{"compound": "Cu2O(100) with 5.6 bridging OH per nm² (a model of copper's native oxide)", "system": "H2 adsorbed on a full inhibitor layer of ethanol (bound by EtOH + OH* → C2H5O* + H2O; 5.6 per nm²), 1.43 nm² cell, gas at 10 Pa", "method": "transition-state theory on HSE06-D3(BJ)//r²SCAN+rVV10", "remark": "r2SCAN+rVV10 missed its lab check on layers' densities and losses", "log10(equilibrium coverage) of the molecularly adsorbed species at 250 °C, as a fraction of sites and with reactions neglected": -6.7}
{"compound": "a-HfO₂ with a surface OH coverage of 6.7 per nm²", "system": "HfI4 adsorbed, 10 Pa gas pressure, 1.19 nm² cell", "method": "transition-state theory on rev-vdW-DF2//r²SCAN+rVV10", "remark": "not checked against measurements; one patch of a glass that a learned potential made", "log10(equilibrium coverage) of the molecularly adsorbed species at 250 °C, as a fraction of sites and with reactions neglected": 0.0}
{"compound": "a-Al₂O₃ with a surface OH coverage of 7.2 per nm²", "system": "tricarbonyl(trimethylenemethane)ruthenium adsorbed on a full inhibitor layer of butylphosphonic acid (bound by BuPO3H2 + OH* → PC4H10O3* + H2O; 5.4 per nm²), 10 Pa gas pressure, 1.11 nm² cell", "method": "transition-state theory on ωB97M-V//r²SCAN+rVV10", "remark": "not checked against measurements; one patch of a glass that a learned potential made; the reference layer relaxed to a lower form; the slab has a lower form; with estimated vibrations", "log10(equilibrium coverage) of the molecularly adsorbed species at 250 °C, as a fraction of sites and with reactions neglected": -8.5}
{"compound": "bare Ru(0001)", "system": "tetrakis(dimethylamido)hafnium adsorbed on a full inhibitor layer of methoxytrimethylsilane (bound by SiMe3(OMe) → SiC4H11O* + ½ H2; 2.5 per nm²), less one molecule per cell,, 1.57 nm² cell, gas at 10 Pa", "method": "transition-state theory on rev-vdW-DF2//r²SCAN+rVV10", "remark": "not checked against measurements; with estimated vibrations", "log10(equilibrium coverage) of the molecularly adsorbed species at 250 °C, as a fraction of sites and with reactions neglected": -9.7}
{"compound": "W(110) (clean surface)", "system": "(cyclopentadienyl)tris(dimethylamido)hafnium adsorbed on a full inhibitor layer of methanesulfonic acid (bound by MeSO3H → CH3SO3* + ½ H2; 6.1 per nm²), 10 Pa gas pressure, 1.48 nm² cell", "method": "transition-state theory on r²SCAN+rVV10", "remark": "not checked against measurements; with estimated vibrations", "log10(equilibrium coverage) of the molecularly adsorbed species at 250 °C, as a fraction of sites and with reactions neglected": -8.0}
{"compound": "methylated a-SiO₂ (SiOCH model) with 2.8 Si-CH₃ and 1.4 OH per nm²", "system": "bis(cyclopentadienyl)ruthenium adsorbed on a full inhibitor layer of bis(dimethylamino)dimethylsilane (bound by SiMe2(NMe2)2 + H* → SiC4H12N* + C2H7N; 0.7 per nm²), 10 Pa gas pressure, 1.45 nm² cell", "method": "transition-state theory on optB88-vdW//r²SCAN+rVV10", "remark": "not checked against measurements; one patch of a glass that a learned potential made; the slab may have a lower form; with estimated vibrations", "log10(equilibrium coverage) of the molecularly adsorbed species at 250 °C, as a fraction of sites and with reactions neglected": -5.4}
{"compound": "Cu(111) (clean surface)", "system": "tricarbonyl(trimethylenemethane)ruthenium adsorbed on a full inhibitor layer of trichloro(propyl)silane (bound by Si(nPr)Cl3 → SiC3H7Cl2* + Cl*; 2.0 per nm²), 10 Pa gas pressure, 1.48 nm² cell", "method": "transition-state theory on optB88-vdW//r²SCAN+rVV10", "remark": "not checked against measurements; with estimated vibrations", "log10(equilibrium coverage) of the molecularly adsorbed species at 250 °C, as a fraction of sites and with reactions neglected": -7.9}
{"compound": "amorphous Si₃N₄, surface groups: 4.3 NH₂/nm² + 4.3 NH/nm²", "system": "tricarbonyl(2,3-dimethylbutadiene)ruthenium adsorbed on a full inhibitor layer of acetic acid (bound by AcOH + NH2* → C2H3O2* + NH3; 4.3 per nm²), 10 Pa gas pressure, 1.16 nm² cell", "method": "transition-state theory on r²SCAN+rVV10", "remark": "not checked against measurements; one patch of a glass that a learned potential made; the slab has a lower form; with estimated vibrations", "log10(equilibrium coverage) of the molecularly adsorbed species at 250 °C, as a fraction of sites and with reactions neglected": -8.3}
{"compound": "AlN(0001) fully covered by NH₂ and NH₃ in a 3:1 ratio, one per top Al site", "system": "butylphosphonic acid adsorbed, 10 Pa gas pressure, 1.00 nm² cell", "method": "transition-state theory on ωB97M-V//r²SCAN+rVV10", "remark": "not checked against measurements; the polar slab has an unscreened field", "log10(equilibrium coverage) of the molecularly adsorbed species at 250 °C, as a fraction of sites and with reactions neglected": -6.6}
{"compound": "Mo(110) (clean surface)", "system": "MoO2Cl2 adsorbed on a full inhibitor layer of methoxytrimethylsilane (bound by SiMe3(OMe) → SiC4H11O* + ½ H2; 2.6 per nm²), 10 Pa gas pressure, 1.54 nm² cell", "method": "transition-state theory on r²SCAN+rVV10", "remark": "not checked against measurements; with estimated vibrations", "log10(equilibrium coverage) of the molecularly adsorbed species at 400 °C, as a fraction of sites and with reactions neglected": 0.0}
{"compound": "clean (100) surface of TiN", "system": "hexafluoroacetylacetone (enol) adsorbed, 10 Pa gas pressure, 1.16 nm² cell", "method": "transition-state theory on r²SCAN+rVV10", "remark": "not checked against measurements", "log10(equilibrium coverage) of the molecularly adsorbed species at 250 °C, as a fraction of sites and with reactions neglected": 0.0}
{"compound": "amorphous Ta2O5 with 4.7 OH per nm²", "system": "bis(acetylacetonato)dicarbonylruthenium adsorbed, 1.27 nm² cell, gas at 10 Pa", "method": "transition-state theory on optB88-vdW//r²SCAN+rVV10", "remark": "not checked against measurements; crowded by its periodic images; one patch of a glass that a learned potential made; the slab has a lower form", "log10(equilibrium coverage) of the molecularly adsorbed species at 250 °C, as a fraction of sites and with reactions neglected": -0.2}
{"compound": "amorphous MoO3 with 4.1 OH per nm² (a model of molybdenum's native oxide)", "system": "tetrakis(dimethylamido)hafnium adsorbed on a full inhibitor layer of ethanol (bound by EtOH + OH* → C2H5O* + H2O; 3.4 per nm²), less one molecule per cell,, 1.46 nm² cell, gas at 10 Pa", "method": "transition-state theory on r²SCAN+rVV10", "remark": "not checked against measurements; a structure isn't fully relaxed; one patch of a glass that a learned potential made; with estimated vibrations", "log10(equilibrium coverage) of the molecularly adsorbed species at 250 °C, as a fraction of sites and with reactions neglected": 0.0}
{"compound": "bare Pt(111)", "system": "MoO2Cl2 adsorbed on a full inhibitor layer of 3-hexyne (bound by hexyne → C6H9* + ½ H2; 3.0 per nm²), 1.67 nm² cell, gas at 10 Pa", "method": "transition-state theory on rev-vdW-DF2//r²SCAN+rVV10", "remark": "not checked against measurements; with estimated vibrations", "log10(equilibrium coverage) of the molecularly adsorbed species at 400 °C, as a fraction of sites and with reactions neglected": -8.6}